Simulation summary

According to PET-OMat-S (machine-learned potential), Ag1 Cu1 Ni4 Sn2 [Pm] ([001]–[010] shear strain: +1.5%) has a strain energy Es of 0.369 meV atom⁻¹ and a shear stress component of 0.569 GPa.